Calculated properties

Formula; Space group; Theory; Result
triclinic AsFSSe₄; P1, no. 1; rVV10; "volumetric mass density 4.172 g/cm^3; mean distance to the closest neighbouring atom 2.199 Å; a 4.098 Å; unit-cell parameter b 4.950 Å; c 9.061 Å; avg. NN distance (S) 2.264 Å"
Ti3HfC3N; Amm2; DFT-r2SCAN; "volumetric mass density 7.297 g/cm^3; mean distance to the closest neighbouring atom 2.165 Å; a 3.112 Å; unit-cell parameter b 6.223 Å; c 8.744 Å; average nearest-neighbor distance at the 6-coordinate Hf site 2.234 Å"
orthorhombic AgCd₅Pd₂; Cmmm, no. 65; DFT-r2SCAN; "volumetric mass density 10.10 g/cm^3; mean distance to the closest neighbouring atom 2.905 Å; a 6.051 Å; unit-cell parameter b 7.875 Å; c 6.091 Å; average nearest-neighbor distance at the 12-coordinate Ag site 2.943 Å"
tetragonal AgIn₂Pt; P4/mmm, no. 123; DFT-PBEsol; "volumetric mass density 11.98 g/cm^3; mean distance to the closest neighbouring atom 2.869 Å; a 3.418 Å; c 6.315 Å; average nearest-neighbor distance at the 14-coordinate In site 3.078 Å"